formula, space group, case, method, remark, result
TiO₂ in the rutile structure with Ga on 2 of the Ti sites and 1 O site left vacant in 8 formula units, -, "lowest arrangement found, (110) film clamped to the lattice of RuO2, space group P1", DD-PBE0 on r2SCAN+rVV10 geometries, not checked against measurements; for one orientation of the dopants, calculated VBM–CBM gap 3.45 eV
gaseous LiF, -, name: lithium fluoride, ωB97M-V//ωB97X-D3(BJ), not checked against measurements, vertical ionization energy 11.53 eV; adiabatic ionisation energy 10.96 eV; vertical electron affinity 0.18 eV; first VDE of the corresponding monoanion 0.22 eV
GaAs(110) surface without adsorbates, -, "neutral In atom on Ga's site, 1.35 nm² cell", HSE06-D3(BJ)//r2SCAN+rVV10, r2SCAN+rVV10 missed its lab check, "E_seg(6→surface), negative = favourable -0.20 eV; segregation energy from the 6th to the 2nd atomic layer, negative if favorable -0.09 eV; ΔE_seg from layer 6 to layer 3, negative when the atom prefers layer 3 -0.02 eV; E_seg(6→4), negative = favourable 0.00 eV"
freestanding (-111)-oriented monoclinic HfO₂ (P21/c) thin film with a thickness of 2 cation layers, -, "in-plane lattice relaxed, with areas as cut, bare", r2SCAN+rVV10, not checked against measurements, ⟨dM–O⟩ for surface μ_2-O 1.96 angstrom; average Bader charge on surface O atoms bonded to 2 cations -1.21 e; ⟨dM–O⟩ for surface μ_3-O 2.11 angstrom; average Bader charge on surface O atoms bonded to 3 cations -1.33 e; ⟨dM–O⟩ for surface μ_4-O 2.16 angstrom; average Bader charge on surface O atoms bonded to 4 cations -1.34 e
the reaction CCHCHCHCC* → CHCHCHC* + C2* on Al-terminated Al3Ti(110), -, -, r2SCAN+rVV10//rev-vdW-DF2, "the same calculation in rev-vdW-DF2 missed its lab check; the barrier may be too low, as DFT didn't follow the whole path", "ETS − EIS, with the adsorbed reactant as initial state 1.03 eV"
electron-impact fragmentation of VO₂Cl gas into the cation VOCl⁺ and the atomic anion O⁻, -, -, B2GP-PLYP-D3(BJ)//ωB97X-D3(BJ), not checked against measurements, "Eth (thermochemical, 0 K) 13.31 eV"
gas-phase dissociative ionization e⁻ + B(CH2tBu)Cl2 → BCl2 + CH2tBu⁺ (rearranged) + 2 e⁻, -, -, PBE0-D3(BJ)//ωB97X-D3(BJ), not checked against measurements, "Eth (thermochemical, 0 K) 10.67 eV"
H adsorbed on Al/Ir-terminated IrAl(110), -, "2.0 H atoms/nm², most stable site", rev-vdW-DF2, this method missed its lab check on pure metals, hydrogen adsorption energy E_ads referenced to gas-phase 1/2 H₂ (negative values are exothermic) -0.60 eV
reaction Mo(CH2CHCH2)Cp(CO)2* → Mo(CH2CHCH2)(CO)2* + (Cp)* on Mo(110) precovered with 4.6 H per nm², -, 1.75 nm² cell, optB88-vdW//rev-vdW-DF2, the same calculation in rev-vdW-DF2 missed its lab check on clean surfaces' barriers; a bond is so stretched that an adsorbate may be little more than its pieces; an adsorbed state may be short-lived; DFT didn't follow the whole path, "ETS − EIS, with the adsorbed reactant as initial state 1.86 eV"
"aqueous cleavage of the Si-C bond of Si(OH)3-C2H5 (a cluster model of a low-k film, as made or after a plasma) by OH⁻", -, "3 further explicit waters, etchant at 1 mol/L, associative path", ωB97M-V/SMD//B3LYP-D4, this method missed its lab check, electronic energy of the reactant complex relative to the isolated reactants -74.6 kJ mol⁻¹; electronic energy of the Si–O bond-forming first transition state with respect to the separated reactants -26.0 kJ mol⁻¹; relative electronic energy of the adduct intermediate (separated reactants set to zero) -47.1 kJ mol⁻¹; electronic energy of TS2 (Si-C bond cleavage and H transfer) relative to the separated reactants 69.3 kJ mol⁻¹; electronic energy of the post-reactive complex measured from the reactants at infinite separation -168.2 kJ mol⁻¹
Hf₀.₅Zr₀.₅O₂ on SiO₂/Si(001), -, O atom (bonded to 2 Si at 1.65 to 1.66 Å with an angle of 145°; 1.7 Å from the defect's centre; 0.1 Å into the Si from the Si/SiO2 interface at the channel's upper face) at a Si dangling bond (backed by two Si and one O) (charge 0; spin moment 1 μB; 0.6 Å into the Si from the Si/SiO2 interface at the channel's upper face) in a stack, PBEsol ΔSCF on HSE06 geometries, atoms' shifts narrowly missed their lab check; one small model of the interface; the mean of any spin-split line; includes this model's interface dipole, O 1s BE shift vs. the mean BE inside defect-free a-SiO₂ on the channel's top surface -1.12 eV
monoclinic HZO, "Pc, No. 7", "Al_Hf defect, polar orthorhombic phase, Hf and Zr in alternate (001) planes, charge 0, spin 1/2, about C1 symmetry, nucleus: Hf with 7 O at 2.01 to 2.44 Å, 2.44 Å from the atom with the most spin", DD-PBE0 on HSE06 geometries, "a lower, rearranged state exists", Voronoi atomic spin population ρ -0.007 electrons
amorphous Hf2Si2O5N2, -, "reaction Si-O + H2O → Si-OH + H-O of one molecule with one Si-O bond, at one 1.7 Å bond picked as typical, with the attacked Si bonded to 3 O and 1 N, and the leaving O to 2 Si and 1 Hf at angles of 121° and 127° to the bond", r2SCAN+rVV10, a learned potential made the glass; other bonds change too, ZPE correction to the energy of the unreacted molecule next to the bond (relative to the free gas and bare glass) 0.14 eV; ZPE correction to the TS energy (relative to the gas-phase molecule and the empty glass) 0.03 eV; reaction-energy zero-point correction ΔZPE (free gas and pristine glass as reference) 0.13 eV
amorphous InGaZnO4 of low density (5.24 g/cm³), -, "O atom (bonded to 3 In and 1 Zn; 3.86 Å from the defect) at an O vacancy holding one H (charge +1; as H on metal; the missing O was bonded to 2 In, 1 Ga and 1 Zn; nearest metals Ga at 1.8 Å, Zn at 2.0 Å, In at 2.5 Å, In at 3.1 Å and In at 3.7 Å)", r²SCAN, "not checked against measurements; a learned potential made the glass; without the cell's charged background, about 0.2 eV higher per unit of positive charge; with the core hole its sign may differ", "O 1s binding energy shift without final-state effects, relative to the O average in the defect-free film 0.18 eV; ΔEB(O 1s, initial state) with respect to the same site in the defect-free cell -0.05 eV"
indium phosphide, "F-43m, No. 216", "ordered alloy with Ga substituting for 1 of 8 In atoms, neutral In7GaP8 cell of symmetry F-43m, in shear on (111) along [11-2], other stresses relaxed", r²SCAN, -, elastic strain energy per atom at a shear strain of 42% 237.1 meV/atom
"CH₂C on Si-terminated RhSi(011) in the MnP structure, indexed with b < a < c", -, -, RPBE//rev-vdW-DF2, the same calculation in rev-vdW-DF2 missed its lab check, formation energy referenced to gas-phase CH₄ and H₂ 3.38 eV
polar orthorhombic (Pca21) HfO2 with Al on 6.25% of the cation sites and compensating vacancies on 1.56% of the O sites, -, "clamped to the polar phase's (001) plane at +3% biaxial strain, in its own lowest orientation, one quasi-random Hf30Al2O63 cell", r2SCAN+rVV10, not checked against measurements, shortest edge length of the pseudo-cubic unit cell 4.917 angstrom; middle pseudocubic lattice parameter 5.148 angstrom; longest pseudocubic axis 5.379 angstrom
"SnCl4 adsorbed on Si(100)-(2×1), with one Cl on each dimer atom", -, "coverage 0.85 per nm², intact", HSE06-D3//r2SCAN+rVV10, not checked against measurements, "electronic adsorption energy ΔE_ads, exothermic negative -0.42 eV"
Ga-Zn-O in the amorphous phase (Ga:Zn at. ratio 2:1), -, "Ga atom (with a share of the trapped electrons; neighbours O at 1.81, 1.93 and 1.99 Å; nearest metal Ga at 2.59 Å; 1.4 Å from the defect) at an O vacancy (charge 0; the missing O was bonded to 2 Ga and 2 Zn; nearest metals Ga at 1.4 Å, Ga at 1.6 Å, Zn at 2.1 Å, Zn at 2.6 Å and Ga at 3.4 Å)", HSE06 ΔSCF on r2SCAN geometries, not checked against measurements; a learned potential made the glass, ΔEB(Ga 2p) with respect to the pristine-film Ga average -0.38 eV
the third transition state in the aqueous oxidation of the Ge-Si bond of Ge(SiH3)(OH)2-SiH3 (a cluster model of SiGe) by H2O2 with F⁻, -, "3 further explicit waters, etchant at 1 mol/L, its parts already together, multistep oxidation; at this point: Si-F breaks", ωB97M-V/SMD//B3LYP-D4, -, IAO partial charge of the central Ge 0.39 e; IAO partial charge of the leaving silicon atom 0.99 e
clean wurtzite ZnO(10-10) surface, -, "etch step *OH + *OH → *O + H2O(g) (H2O forming from OH and a neighbouring OH; once the site has reacted with 2 HCl), 1.34 nm² cell", ωB97M-V//r2SCAN+rVV10, not checked against measurements; a better way to the gas may need less; the initial surface may have a lower form, "maximum energy climb along the path through desorption, from any state to a later one 2.35 eV"
hcp Ru (11-24)[1-100] symmetric tilt grain boundary containing Al, -, one solute atom per 0.65 nm², r²SCAN, only its sign was checked against measurements; the host has moments that may be an artifact, "Rice-Wang change in work of separation per solute atom, solute at its most stable site on either fracture surface (negative if embrittling) -0.89 eV; change in work of separation per unit area (solute at its most stable site on either fracture surface) -0.22 J/m²"
"SiO₂ (amorphous, OH surface density 4.1/nm²)", -, "etch step (*O)3SiF + SF4(g) → (*O)2SiF2 + *OSF3 (SF4 breaking the Si-O back bond), at the Si that starts bonded to F at 1.58, O at 1.60, O at 1.61 and O at 1.63 Å, whose 1.60 Å bond breaks, 1.45 nm² cell", HSE06-D3(BJ)//r2SCAN+rVV10, "not checked against measurements; one patch of a glass that a learned potential made; one site of one small amorphous model; the reference surface relaxed to a lower form; the surface is metastable, as it has a lower form", reactant adsorption energy (negative if bound) -0.52 eV; product energy relative to the separated reactants 0.34 eV
[Hf(OH)₂(H₂O)₆]²⁺ + C₂H₅NO₂ = [Hf(C₂H₅NO₂)(OH)₂(H₂O)₃]²⁺ + 3 H₂O (aqueous), -, "ligand, in any protonation state: glycinate", ωB97M-V/SMD//B3LYP-D4 with 12 explicit outer waters plus a DLPNO-CCSD(T) correction found without them, "not checked against measurements, and ωB97M-V/SMD's mean absolute error on binding constants is 1.8 log units", common logarithm of the reaction equilibrium constant at 25 °C 6.8
amorphous In-Ga-Zn-O (In:Ga:Zn = 2:2:1), -, "Zn atom (neighbours O at 1.88, 2.01 and 2.14 Å; H at 1.61 Å; nearest metal In at 3.27 Å; 1.61 Å from the defect) at interstitial H (charge -1; as H on metal; nearest metals Zn at 1.6 Å, In at 2.1 Å, Ga at 2.7 Å, In at 2.8 Å and In at 3.3 Å)", LAK on r2SCAN geometries, such values missed their lab check; a learned potential made the glass; usually not the lowest form at this charge; includes a lasting rearrangement of the glass, ⁶⁷Zn NMR quadrupolar coupling parameter C_Q -27.2 MHz; asymmetry parameter η of the electric field gradient tensor 0.68
amorphous In-Ga-Zn-O (In:Ga:Zn = 3:2:1), -, "O atom (bonded to 1 In and 2 Ga; 2.78 Å from the defect) at interstitial H (charge -1; as H on metal; nearest metals Ga at 1.6 Å, In at 2.5 Å, In at 2.7 Å, Ga at 3.2 Å and Ga at 3.3 Å)", LAK on r2SCAN geometries, such values missed their lab check; a learned potential made the glass; usually not the lowest form at this charge; includes a lasting rearrangement of the glass, nuclear quadrupole coupling constant C_Q of ¹⁷O 4.67 MHz
polar orthorhombic (Pca21) ZrO₂, -, "(001) film at +2% biaxial strain, single domain, axis 1 the long one and 3 along the polarization as counted from fluorite", GGA-PBEsol, not checked against measurements, stiffness coefficient C11 256 GPa; stiffness coefficient C22 351 GPa; stiffness coefficient C33 332 GPa; stiffness coefficient C23 107 GPa; stiffness coefficient C13 74 GPa; stiffness coefficient C12 80 GPa
gas-phase reaction HfCpCl3 + SiF(OSiH3)3 → HfCl3F + Si(OSiH3)3(cyclo[CHCHCHCHCH]), -, second reactant: a molecular model of a fluoride; surface modeled: silica, transition-state theory with Eckart tunneling on r2SCAN-D4//ωB97X-D3(BJ), not checked against measurements, "log10 k at 100 °C (high-pressure limit, k in cm³ molecule⁻¹ s⁻¹) -39.9; log10 k at 200 °C (high-pressure limit, k in cm³ molecule⁻¹ s⁻¹) -35.1; log10 k at 300 °C (high-pressure limit, k in cm³ molecule⁻¹ s⁻¹) -31.9; log10 k at 400 °C (high-pressure limit, k in cm³ molecule⁻¹ s⁻¹) -29.7"
In-Ga-O in the amorphous phase (In:Ga at. ratio 1:1), -, "O atom (bonded to 3 In and 1 Ga; 3.34 Å from the defect) at interstitial H (charge +1; as a hydroxyl; nearest metals In at 2.7 Å, In at 2.7 Å, In at 2.9 Å, Ga at 2.9 Å and In at 3.0 Å)", LAK on r2SCAN geometries, such values missed their lab check; a learned potential made the glass, nuclear quadrupole coupling constant C_Q of ¹⁷O -1.77 MHz
cubic ruthenium aluminide, "Pm-3m, No. 221", "freestanding 0.42 nm thick membrane with (110) surface orientation, made, 2 atomic layers", PBEsol on rescaled r2SCAN geometries, this method missed its lab check on elements' work functions, Φ 4.63 eV
Σ3 (111)[1-10] symmetric tilt grain boundary in rock-salt HfN, -, -, PBEsol+SOC + Landauer transport, the same calculation in r2SCAN missed its lab check on pure metals' clean boundaries, area-specific resistance 0.652 fΩ m²; mean reflection coefficient for electrons 43.2 %; ballistic Landauer conductance per unit area 0.6634 ×10¹⁵ S/m²
La-doped wurtzite Al₀.₆₇Sc₀.₃₃N with La on 12.5% of cation sites, -, "stress-free, one quasi-random Al26Sc16La6N48 cell, uniform polarization reversal through the layered hexagonal structure", r²SCAN, not checked against measurements, "activation barrier for ferroelectric switching 144.3 meV per formula unit; relative energy of the reversed state (initial state = 0, dopants not redistributed) 21.2 meV per formula unit; Ps = ΔP/2 along the c axis 101.1 μC/cm²"